Simulation summary

Formula, Symmetry, Method, Result, lab value
Ca2PdV2O8, No. 12, r2SCAN+rVV10, density 3.78 g/cm³; energy above competing phases 85 meV/atom; cohesive energy 5.78 eV/atom, -
Y2ScCu15, No. 191, r²SCAN, density 7.61 g/cm³; energy above competing phases 10 meV/atom; cohesive energy 4.10 eV/atom; states at Fermi level 0.47 per eV per atom, -
Ta5As4, No. 87, r²SCAN, density 12.00 g/cm³; energy above competing phases -13 meV/atom; cohesive energy 6.29 eV/atom; states at Fermi level 0.29 per eV per atom, -
BeZr6I12, No. 148, r²SCAN, density 5.29 g/cm³; energy above competing phases -50 meV/atom; cohesive energy 3.85 eV/atom, -
Ge3Si3As, No. 62, r²SCAN, density 4.09 g/cm³; energy above competing phases 147 meV/atom; cohesive energy 3.96 eV/atom; states at Fermi level 0.34 per eV per atom, -
niobium digermanide, No. 180, r²SCAN, density 8.15 g/cm³; energy above competing phases -35 meV/atom; cohesive energy 5.05 eV/atom; states at Fermi level 0.47 per eV per atom, "density = 8.295 g/cm³ (CrSi2 type, X-ray density)"
CrTiO2N, No. 9, GGA-PBEsol, density 4.99 g/cm³; energy above competing phases 158 meV/atom, -
LiMgMn2GeAs, No. 99, GGA-PBEsol, density 5.29 g/cm³; energy above competing phases 125 meV/atom; states at Fermi level 0.32 per eV per atom, -
SmBiAl2Mo2O12, No. 7, r2SCAN+U, density 6.42 g/cm³; energy above competing phases 40 meV/atom, -
BiSb, Imm2, r2SCAN+rVV10, density 8.31 g/cm³; energy above competing phases 9 meV/atom; cohesive energy 2.68 eV/atom; states at Fermi level 0.03 per eV per atom, "BiSb (R-3m): density = 8.392 g/cm³ (284.15 K, specific gravity of Bi-Sb alloy)"
ZnNb4Se8, F-43m, r2SCAN+rVV10, density 6.26 g/cm³; energy above competing phases 32 meV/atom; cohesive energy 4.85 eV/atom, -
LaIr2B2, No. 70, r²SCAN, density 11.81 g/cm³; energy above competing phases -63 meV/atom; cohesive energy 6.96 eV/atom; states at Fermi level 0.40 per eV per atom, -
Hf2TaPt6, No. 63, r²SCAN, density 18.82 g/cm³; energy above competing phases 31 meV/atom; cohesive energy 7.11 eV/atom; states at Fermi level 0.30 per eV per atom, -
thallium tribromide, No. 66, r²SCAN, density 5.32 g/cm³; energy above competing phases -29 meV/atom; cohesive energy 2.11 eV/atom, -
BaNb3S6, No. 189, r²SCAN, density 4.35 g/cm³; energy above competing phases -77 meV/atom; cohesive energy 5.52 eV/atom; states at Fermi level 0.32 per eV per atom, -
Tl2CuZnScTe4, R3m, r²SCAN, density 6.72 g/cm³; energy above competing phases 37 meV/atom; cohesive energy 3.16 eV/atom, -
Ca2Ru2O7, No. 46, r²SCAN, density 4.91 g/cm³; energy above competing phases -6 meV/atom; cohesive energy 5.31 eV/atom, -
LiCrTe2, No. 187, r²SCAN, density 5.38 g/cm³; energy above competing phases 223 meV/atom; cohesive energy 2.93 eV/atom, -
ReAlSi, No. 107, r2SCAN+rVV10, density 9.97 g/cm³; energy above competing phases 14 meV/atom; cohesive energy 6.03 eV/atom, -
Ruddlesden–Popper Sr3V2O7, I4/mmm, r2SCAN+U, density 5.24 g/cm³; energy above competing phases 7 meV/atom, -
SrMgOTe, No. 156, r²SCAN, density 4.28 g/cm³; cohesive energy 4.24 eV/atom, -
Fe4AlSi3, No. 123, r²SCAN, density 6.66 g/cm³; energy above competing phases 16 meV/atom; cohesive energy 4.81 eV/atom; states at Fermi level 0.28 per eV per atom, -
Li3Pd2CuH9, No. 164, r²SCAN, density 4.18 g/cm³; energy above competing phases 38 meV/atom; cohesive energy 2.76 eV/atom; states at Fermi level 0.11 per eV per atom, -
MgNbB4, Immm, r²SCAN, density 4.80 g/cm³; energy above competing phases 11 meV/atom; cohesive energy 6.00 eV/atom; states at Fermi level 0.19 per eV per atom, -
copper(I) dicyanamide, No. 63, r2SCAN+rVV10, density 2.83 g/cm³; energy above competing phases 346 meV/atom; cohesive energy 5.33 eV/atom, -
copper(II) niobate, No. 23, r2SCAN+U, density 5.36 g/cm³, CuNb2O6 (phase not stated): density = 5.6 g/cm³
CaSc4O6, No. 63, r²SCAN, density 4.11 g/cm³; energy above competing phases 50 meV/atom; cohesive energy 6.67 eV/atom; states at Fermi level 0.32 per eV per atom, -
KBa3AgHgSb2, No. 25, r²SCAN, density 5.75 g/cm³; energy above competing phases 78 meV/atom; cohesive energy 2.75 eV/atom, -
Y3Cu2Al7, R-3m, r²SCAN, density 4.41 g/cm³; energy above competing phases -8 meV/atom; cohesive energy 4.31 eV/atom; states at Fermi level 0.40 per eV per atom, -
PbPt3O6, No. 65, r²SCAN, density 11.80 g/cm³; energy above competing phases 64 meV/atom; cohesive energy 4.41 eV/atom, -
ZrTe2S, No. 11, r2SCAN+D4, density 5.61 g/cm³; energy above competing phases 56 meV/atom; states at Fermi level 0.17 per eV per atom, -
NiGe5As4, No. 82, HSE, density 5.46 g/cm³; energy above competing phases 71 meV/atom, -